Crystal  Space group  System  Theory  Remark  Result
Si-Si bond cleavage in Si(SiH<sub>3</sub>)<sub>2</sub>F-SiH<sub>3</sub> (a cluster model of silicon) by NH<sub>2</sub>O⁻ in aqueous solution  -  3 extra explicit H2O, [etchant] = 1 M, associative pathway  ωB97M-V/SMD//B3LYP-D4  this method missed its lab check  electronic energy of the post-reaction complex with respect to the separated reactants -193.4 kJ mol⁻¹
Co_i in amorphous LaAlO<sub>3</sub>  -  average of the lowest-energy sites of the cells  PBEsol on r2SCAN geometries  not checked against measurements; a learned potential made the glass  (3+/2+) thermodynamic transition level above the valence band edge 1.18 eV; (2+/+) thermodynamic transition level above the valence band edge 1.92 eV; (+/0) thermodynamic transition level above the valence band edge 2.25 eV; (0/-) thermodynamic transition level above the valence band edge 2.94 eV
wurtzite GaN  P63mc  Cd on Ga's site next to Sn on Ga's site, charge +1, spin 1/2, about Cs symmetry, nucleus: N with 3 Ga at 1.90 to 1.92 Å and 1 Cd at 2.13 Å, 3.57 Å from the atom with the most spin, mean of 2 alike  r2SCAN on HSE06 geometries  -  quadrupolar coupling constant C<sub>Q</sub> for nitrogen-14 0.73 MHz; integrated spin magnetization in the atom's Voronoi volume 0.059 electrons
2H-WSe<sub>2</sub>  -  complex formed by a Re substitutional on W and a Cl substitutional on Se, 2H structure, lattice parameters fixed at measured values, net charge 0  r2SCAN  -  ⟨q<sub>Bader</sub>⟩ over 2 W atoms at 4.3 Å from the defect centre 1.09 e; ⟨q<sub>Bader</sub>⟩ over 2 Se atoms at 4.7 Å from the defect centre -0.53 e; net Bader charge of one tungsten atom located 5.3 Å from the centre of the defect 1.09 e
HF<sub>2</sub>⁻-driven Si-O bond-breaking step of Si(CH<sub>3</sub>)<sub>2</sub>-O within the low-k organosilicate model ring Si(CH<sub>3</sub>)<sub>2</sub>O(SiH<sub>2</sub>O), in water  -  3 extra explicit H2O, [etchant] = 1 M, associative pathway  LC-ωPBE-D3(BJ)/SMD//B3LYP-D4  this method missed its lab check; no saddle was found, so a constrained structure stands in for it  relative free energy of TS2 at 25 °C (Si-O cleavage, separated reactants taken as zero) 18.0 kJ mol⁻¹
anatase TiO<sub>2</sub>(001) hydroxylated to 4.7 terminal OH groups/nm²  -  O atom (in C6H18N3O3Ti; bonded to H and O; donating an H bond to O) of the adsorbed product of the step O-Ti(NMe2)3* + O3 → O-Ti(NMe2)2(NMeCH2-OOOH)* (earlier: Ti(NMe2)4 binds at O-H and loses NMe2 as HNMe2), adsorbed at an areal density of 0.78/nm²  r2SCAN ΔSCF on r2SCAN+rVV10 geometries  its lab check passed, but had no case like this; the real surface's full reconstruction is left out; the product may have lower forms  initial-state contribution to the O 1s core-level shift relative to the substrate peak 1.72 eV
shorted metal-ferroelectric-metal structure of Pca2_1 Hf<sub>0.5</sub>Zr<sub>0.5</sub>O<sub>2</sub>(001) with W(110) as top and bottom electrodes  -  8 cation planes thick, ordered alloy, bcc W strained to fit the film, abrupt single-domain model, polarization counted from cubic fluorite, with Ti in place of all the outermost cations at its top interface, at the top electrode  LDA on r2SCAN+rVV10 geometries  the same calculation in r2SCAN+rVV10 missed its lab check; includes any change in the interface's bonding  electron barrier change ΔΦ<sub>n</sub> upon polarization switching (away from the electrode minus toward it) -0.31 eV
Si<sub>3</sub>N<sub>4</sub>(0001) (β phase, bare surface)  -  etch step CF4(g) → CF2 (on 1 N) + 2 F (each on 1 Si), with the surface's Si-N formed (CF4 breaking its C-F bond), periodic surface cell, 1.50 nm² in area  HSE06-D3(BJ)//r2SCAN+rVV10  not checked against measurements; the surface is metastable, as it has a lower form  reaction barrier with respect to the adsorbed reactant 0.95 eV; transition state energy with respect to the separated reactants 0.68 eV; reverse barrier 5.35 eV; overall energy barrier (largest energy rise from any state to any later state) 0.95 eV
a-In-Zn-O (cation ratio In:Zn = 1:5)  -  O atom (bonded to 2 In and 2 Zn; to 2 In and 1 Zn without the defect; 2.50 Å from the defect) at interstitial H (charge +1; as a hydroxyl; nearest metals Zn at 2.4 Å, Zn at 2.4 Å, Zn at 2.5 Å, Zn at 2.8 Å and Zn at 2.8 Å)  r2SCAN  such values missed their lab check; a learned potential made the glass  ¹⁷O quadrupole coupling constant (C_Q) -2.98 MHz; η<sub>Q</sub> 0.39
formation of [Te(C<sub>3</sub>H<sub>3</sub>O<sub>4</sub>)(OH)<sub>3</sub>] and H<sub>2</sub>O from [TeO(OH)<sub>2</sub>(H<sub>2</sub>O)] and C<sub>3</sub>H<sub>4</sub>O<sub>4</sub> in aqueous solution  -  ligand, in any protonation state: malonate  LC-ωPBE-D3(BJ)/SMD//B3LYP-D4 with no outer waters  not checked against measurements, and ωB97M-V/SMD's mean absolute error on binding constants is 9.3 log units  log K value for the reaction at 25 °C 5.4
clean AlAs(110)  -  reaction P2(g) → P2* (adsorption of a growth species), 1.36 nm² cell  r2SCAN+rVV10  -  shortest bond from the adsorbed P to the surface's Al 2.38 Å; shortest bond from the adsorbed P to the surface's As 2.51 Å
In-Ga-Zn oxide (amorphous, 10:1:1 metal atomic ratio)  -  In atom (with a share of the trapped electrons; neighbours O at 2.08, 2.11, 2.14 and 2.30 Å; nearest metal In at 2.86 Å; 1.54 Å from the defect) at an O vacancy (charge 0; the missing O was bonded to 4 In; nearest metals In at 1.5 Å, In at 1.9 Å, In at 2.4 Å, In at 2.6 Å and In at 3.7 Å)  LAK on r2SCAN geometries  such values missed their lab check, which had only other elements; a learned potential made the glass; includes a lasting rearrangement of the glass  C_Q (e²qQ/h) of ¹¹⁵In -101 MHz; η<sub>Q</sub> 0.43
cubic BN (F-43m) doped with Ge on 1.56% of the N sites (1.3×10²¹ cm⁻³)  -  periodically repeated neutral impurity with 3m point symmetry, at the pure host's r2SCAN lattice constants, SOC not included  r2SCAN  not checked against measurements; another form is close in energy, and other methods may prefer it  ΔE<sub>VBM</sub> (doped minus undoped, host cores aligned) -0.174 eV; spectral weight P<sub>Km</sub>(k) of the valence band edge state 84 %; proportion of the VBM wavefunction residing on Ge 1.4 %; exchange splitting of the valence band maximum (minority minus majority spin) 0.022 eV; host-core-aligned shift of the conduction band minimum (CBM) with doping 0.012 eV; CBM spectral weight 98 %
the product complex of the gas-phase protolysis Sc(acac)3 + HCl → Sc(acac)2Cl + Hacac  -  singlet; Hacac: acetylacetone (enol), acac: acetylacetonate  ωB97M-V//ωB97X-D3(BJ)  not checked against measurements  relative enthalpy at 298 K (vs. separated reactants) -38.5 kJ mol⁻¹
tetragonal BaTiO<sub>3</sub>  -  interstitial Ag  r2SCAN  the perfect host is probably unstable at 0 K  net atomic charge of Ag from Bader analysis, defect charge state +3 1.07 e; net atomic charge of Ag from Bader analysis, defect charge state +2 0.82 e; net atomic charge of Ag from Bader analysis, defect charge state +1 0.55 e
non-crystalline Y<sub>2</sub>O<sub>3</sub>  -  reaction Y-O + H2 → Y-H + H-O of one molecule with one Y-O bond, single reaction site picked for a low TS: breaking bond 2.32 Å, first shell of attacked Y 6 O, first shell of leaving O 3 Y, angles to the bond at leaving atom 96° and 131°  r2SCAN+rVV10  this method missed its lab check on reaction energies; a learned potential made the glass; other bonds change too; the search is unsure in glasses with a metal  ΔE<sub>rxn</sub> (vs. free molecule + empty glass, negative = favourable) 0.13 eV
the gas-phase reaction Mo(MeCp)(CO)(NO) + SiF(OH)(OSiH3)2 → MoH(OSiF(OSiH3)2)(MeCp)(CO)(NO)  -  second reactant: a molecular model of a silanol beside a fluoride; surface modeled: silica  ωB97X-D3(BJ)  -  Hirshfeld atomic charge on molybdenum in reactant 1 0.43 e; d(H–O) of the reacting bond in the second reactant 0.96 angstrom; Mayer bond order of the second reactant's reacting hydrogen–oxygen bond 0.93
Si–Ge bond oxidation reaction between SiH(GeH<sub>3</sub>)(OH)-GeH<sub>3</sub> (cluster representation of SiGe) and the aqueous H<sub>2</sub>O<sub>2</sub>/HCl system  -  +3 explicit H2O, [preassociated etchant] = 1 M, stepwise oxidation  ωB97M-V/C-PCM//B3LYP-D4  this method missed its lab check; the change with temperature is unreliable; ωB97M-V's barriers for Ge and SiGe are far above those from measured etch rates  log₁₀(k<sub>TST</sub>/s⁻¹) per bond (80 °C, [preassociated etchant] = 1 M) -2.4
amorphous InGaZnO<sub>4</sub> with a surface OH density of 6.9 nm⁻²  -  band of the Ga-O stretch of O bonded to two Ga and two Zn (one mode per cell) at the reacting site before the step O-H* + O-ZnEt* → (O)2Zn* + C2H6 (earlier: ZnEt2 binds at O-H and loses Et as C2H6), computational cell 1.2 nm² in area  PBEsol  not checked against measurements; one small patch, and a learned potential made the glass; less sure, as it couples to atoms that were held; rough, from few k-points  infrared intensity per cell, sum of the two in-plane polarizations 150 km/mol
amorphous In-Zn oxide (In:Zn = 1:3)  -  O atom (bonded to 1 In and 2 Zn; 3.61 Å from the defect) at interstitial H (charge -1; as H on metal; nearest metals In at 1.8 Å, Zn at 2.5 Å, Zn at 2.6 Å, Zn at 2.7 Å and Zn at 3.2 Å)  r2SCAN  such values missed their lab check; a learned potential made the glass; usually not the lowest form at this charge  ¹⁷O quadrupole coupling constant (C_Q) 4.46 MHz; η<sub>Q</sub> 0.78
V_O near the interface of HfO<sub>2</sub>/SiO<sub>2</sub> on Si<sub>0.75</sub>Ge<sub>0.25</sub>(001) pseudomorphically strained to Si  -  0.7 Å into the amorphous SiO2 from interface 1, the upper (001) face of Si0.75Ge0.25 against SiO2, total charge 0, reaction: Si-Si + H2O → Si-OH + H-Si  r2SCAN  one path at one site in one model; only H's modes are counted, with one too many at the saddle; not checked against measurements  change in forward barrier height due to zero-point energy, for hydrogen -0.087 eV; zero-point correction to the forward migration or reaction barrier for ²H -0.061 eV; zero-point contribution to the barrier of the back reaction with hydrogen -0.017 eV; ΔE<sub>ZPE</sub>,rev (D) -0.012 eV; zero-point energy correction to the reaction energy, with hydrogen -0.069 eV; ZPE correction to ΔE<sub>rxn</sub> with D in place of H -0.049 eV
hydroxylated monoclinic HfO2(-111), with 2.3 terminal OH and 2.3 bridging OH per nm²  -  C atom (bonded to 2 H and 2 F) of intact adsorbed CH2F2, coverage 0.76 per nm²  r2SCAN ΔSCF on r2SCAN+rVV10 geometries  not checked against measurements  initial-state term of the C 1s BE shift against C with bonds to 2 H and 2 F in CH<sub>2</sub>F<sub>2</sub> vapour 0.36 eV
a-Ga-Zn-O (cation ratio Ga:Zn = 1:2)  -  Zn atom (neighbours O at 1.85, 1.87 and 2.02 Å; nearest metal Zn at 2.80 Å; 2.31 Å from the defect) at an O vacancy (charge +2; the missing O was bonded to 1 Ga and 3 Zn; nearest metals Ga at 2.1 Å, Zn at 2.3 Å, Zn at 2.4 Å, Zn at 2.5 Å and Zn at 3.2 Å)  HSE06 on r2SCAN geometries  such values missed their lab check; a learned potential made the glass  ⁶⁷Zn C_Q 47.1 MHz; η<sub>Q</sub> 0.81
Rh(cyclo[CCHCHCHCH]) adsorbed on Al/Rh-terminated RhAl(110) precovered with 4.9 AlCl per nm²  -  slab area 1.01 × 10⁻¹⁴ cm² per cell  r2SCAN+rVV10//rev-vdW-DF2  the same calculation in rev-vdW-DF2 missed its lab check on clean surfaces; an adsorbed state may be short-lived  formation energy, ΔE<sub>form</sub>, using solid Rh, CH<sub>4</sub> gas and H<sub>2</sub> gas as references 5.37 eV; shift in adsorption energy vs. the clean surface (positive if weaker) -1.55 eV